Simulation summary

With r²SCAN+D3(BJ), we obtain for TiTaPtS6 [P1] (remark: doubtful: the cells may differ in a second way, such as a distortion that only some of them made, so their differences needn't come from the stated change) a density of states within about 0.4 eV of the Fermi level of 0.417 states/eV per atom. With r²SCAN+SOC, we obtain for the point defect Sr_Rh× (site 3 of 3) in Sr2YRh4Sb3 [#115] (30 atoms per supercell) (remark: doubtful: the average over energy may be far from the value at the Fermi level itself, and can even change the other way) a density of states within about 0.4 eV of the Fermi level of 0.551 states/eV per atom.